Crystal  Symmetry  System  Functional  Remark  Result
Ga2Al2TeSe5  Cm  -  rVV10  -  ΔEf -0.59 eV per atom
HgMg3SeTe3  Amm2  -  HSE06  -  max. Γ phonon freq. (computed cell) 288.7 cm⁻¹
Mg3Mn3Se4Te2  P3m1  -  LDA  not the ground state  magnetic moment per atom 1.23 μB per atom
MgAl2Se4  P-42m  -  rev-vdW-DF2  -  elastic constant C33 54.54 GPa; elastic constant C44 24.50 GPa; Voigt-Reuss-Hill Poisson ratio ν_VRH 0.290; vL (polycrystal) 4.309 km/s; S-wave velocity of the polycrystalline material 2.343 km/s; Debye temperature ΘD from the average sound velocity 265.5 K
BaLaPd2P2  P-3m1  -  HSE06  -  lowest optical-branch frequency at the BZ center (negative for an imaginary mode) 68.23 cm⁻¹
MoPd2  Immm  in the TiPd2 lattice  LDA  -  N(E) within ~0.2 eV of EF 0.751 states/eV per atom; mean Fermi velocity ⟨vF⟩ 3.412 10⁵ m/s
InNH2  R3m  -  PBEsol+D3  -  theoretical Eg (direct) 1.999 eV
KLi2As  R-3m  -  PBEsol  without LO-TO splitting  highest-frequency Γ mode without LO–TO splitting 431 cm⁻¹